First-principles data

MnIr2 [Cmmm, No. 65]; r²SCAN; bulk modulus: 261 GPa
Sr2ZnGa7 [P-4m2, No. 115]; r²SCAN+rVV10; bulk modulus: 61 GPa